{"compound": "LuYO4", "system": "(010) film, about 7 Å thick (on the ordered crystal's own axes)", "method": "rev-vdW-DF2", "EA [eV]": 1.91}
{"compound": "Pt₅Ag₃", "space_group": "C2/m", "system": "Ag-site Cu (CuAg) (site 1 of 2), site fraction 1/9", "method": "HSE06", "density of electronic states g(E) within roughly 0.4 eV on either side of the Fermi level [states/eV per atom]": 0.615}
{"compound": "(101)-oriented Tl₂MnCl₂Br₄ surface", "space_group": "I4/mmm", "system": "slab thickness = 5.7 Å", "method": "HISS", "EA [eV]": 6.15}
{"compound": "(100)-oriented Rb₃AuSn₄ surface", "space_group": "Pmmn", "system": "slab thickness = 14.1 Å", "method": "PBEsol", "γ_surf [J m⁻²]": 0.25}
{"compound": "γ-Ti₃O₅", "method": "TM", "density of electronic states g(E) within roughly 0.4 eV on either side of the Fermi level [states/eV per atom]": 0.692}
{"compound": "(100)-oriented HgZn₄S₃Se₂ surface", "space_group": "Imm2", "system": "slab thickness = 7.9 Å", "method": "HSE06", "EA [eV]": 3.84}
{"compound": "BaCa₃Sb₂O", "space_group": "I4mm", "method": "DD-PBE0", "computed VBM–CBM gap [eV]": 1.45}
{"compound": "Tl₂MnGeCl₆", "space_group": "R-3", "method": "HSE06", "remark": "not the ground state; doubtful: it includes the strain energy of another functional's geometry", "ΔEf [eV/atom]": -1.14}
{"compound": "(001)-oriented IrPd₈ surface", "space_group": "I4/mmm", "system": "slab thickness = 7.7 Å", "method": "BLYP", "E_vac − EF [eV]": 4.78}
{"compound": "BaCo₆As₄", "space_group": "I4/mmm", "method": "SevenNet-0 (machine-learned potential)", "atomic volume [Å^3/atom]": 16.2}
{"compound": "InAl₃PAs₃", "space_group": "Pmm2", "method": "HSE06", "computed widest band gap in the vicinity of the Fermi level [eV]": 1.894, "computed HOMO-LUMO energy gap ΔEHL [eV]": 1.894}
{"compound": "tavorite-type FeSO₄F", "space_group": "C2/c", "system": "O-site Br (BrO) (site 1 of 2), site fraction 1/16", "method": "LDA+U", "remark": "not the ground state", "M_tot per cell [μ_B]": 19, "largest local magnetic moment (spin contribution) [μ_B]": 4.164}
{"compound": "La₂Pd₄Ge₃Si", "space_group": "P-4m2", "system": "neutral Pd vacancy (VPd) (site 1 of 3), pure-element reservoirs, 30-atom supercell", "method": "r2SCAN+SOC", "remark": "doubtful: it includes the strain energy of another functional's geometry", "formation enthalpy [eV]": 1.81}
{"compound": "Cs₂GeAs₂", "space_group": "Ibam", "system": "As-site S (SAs), site fraction 1/12", "method": "PBEsol", "remark": "doubtful: the moment doesn't fit the electron count, so bands are partly filled on this k-mesh", "M_tot per cell [μ_B]": 0.794, "largest local magnetic moment (spin contribution) [μ_B]": 0.070}
{"compound": "(110)-oriented Au₂Ag₈Zn surface", "space_group": "C2/m", "system": "slab thickness = 7.8 Å", "method": "PBEsol", "γ_surf [J m⁻²]": 1.22}
{"compound": "SrMg₂AuGa", "space_group": "I4mm", "system": "Mg-site Zn (ZnMg), site fraction 1/10", "method": "PBEsol", "substitutional energy [eV]": 0.15}
{"compound": "L12 Pt₃Al", "system": "Al-site Cr (CrAl), site fraction 1/8", "method": "PBEsol", "density of electronic states g(E) within roughly 0.4 eV on either side of the Fermi level [states/eV per atom]": 0.670, "spin polarization around the Fermi energy [%]": 18.48, "M_tot per cell [μ_B]": 2.34, "largest local magnetic moment (spin contribution) [μ_B]": 2.392}
{"compound": "La₈Rh₃Co", "space_group": "R-3m", "method": "r2SCAN", "density of electronic states g(E) within roughly 0.4 eV on either side of the Fermi level [states/eV per atom]": 0.936}
{"compound": "Bi₃S₄", "space_group": "R-3m", "method": "r2SCAN", "density of electronic states g(E) within roughly 0.2 eV on either side of the Fermi level [states/eV per atom]": 0.333}
{"compound": "Fe₃PtPd₃Ni₅", "space_group": "Pm", "system": "neutral Pt on the Fe site (PtFe) (next to 6 Ni, 4 Pd and 2 Pt), pure-element reservoirs, 24-atom supercell", "method": "PBEsol", "formation enthalpy [eV]": 0.26}
{"compound": "β-W", "system": "substitutional Cd dopant (CdW) (14-fold site), site fraction 1/32", "method": "r2SCAN", "a [Å]": 5.062, "mean dopant-site bond length (CN = 14) [Å]": 2.958, "volume change per atom [%]": 0.450}
{"compound": "Ir2Rh", "space_group": "Immm", "method": "v2-sregTM", "density of electronic states g(E) within roughly 0.2 eV on either side of the Fermi level [states/eV per atom]": 0.982, "mean magnitude of the group velocity on the Fermi surface [10⁵ m/s]": 5.494}
{"compound": "(10-10)-oriented Cs₂SnCl₆ surface", "space_group": "P-3m1", "system": "slab thickness = 12.5 Å", "method": "vdW-DF2", "EA [eV]": 3.92}
{"compound": "Ir4Al", "space_group": "I4/m", "method": "PBEsol", "stiffness matrix element C33 [GPa]": 454.5, "stiffness matrix element C44 [GPa]": 197.0, "Voigt-Reuss-Hill Poisson ratio ν_VRH": 0.292, "polycrystalline longitudinal elastic wave velocity vl [km s⁻¹]": 5.262, "speed of sound (shear waves, polycrystal) [km s⁻¹]": 2.851, "Debye temperature ΘD from the average sound velocity [K]": 393.2}
{"compound": "Ba₄BiI₅", "space_group": "Immm", "system": "neutral Ba vacancy (VBa) (7-fold site), pure-element reservoirs, 30-atom supercell", "method": "r2SCAN+D3(BJ)-ATM", "formation enthalpy [eV]": 4.58}
{"compound": "beta-InSe", "system": "substitutional Re on the Se site, 6.25% Re substitution", "method": "r2SCAN+rVV10", "a [Å]": 4.022, "c lattice constant [Å]": 16.25, "mean dopant-site bond length (CN = 3) [Å]": 2.788, "volume change per atom [%]": -3.744}
{"compound": "Cd6Hg2PS7", "space_group": "Amm2", "system": "close pair", "method": "MACE-MPA-0 (machine-learned potential)", "pair association energy (negative favors association) [eV]": 0.242}
{"compound": "GaAl₆P₂As₅", "space_group": "Imm2", "system": "neutral As vacancy (VAs) (site 1 of 5), pure-element reservoirs, 28-atom supercell", "method": "MACE-MPA-0 (machine-learned potential)", "formation enthalpy [eV]": 3.33}
{"compound": "AgBS₂", "space_group": "P2₁", "method": "LDA", "me* [m_0]": 1.42}
{"compound": "SrCa2TeO6", "space_group": "R-3", "system": "neutral Sr vacancy, 40-atom cell, from the pure elements", "method": "PET-OMat-S (machine-learned potential)", "formation enthalpy [eV]": 7.34}
{"compound": "Pb₄Sn₂S₂TeSe₃", "space_group": "Amm2", "method": "HSE06", "atomic volume [Å^3/atom]": 29.5}
{"compound": "Fe4CoNi3", "space_group": "I4/mmm", "method": "PBEsol", "M_tot per cell [μ_B]": 53.11, "largest local magnetic moment (spin contribution) [μ_B]": 2.528}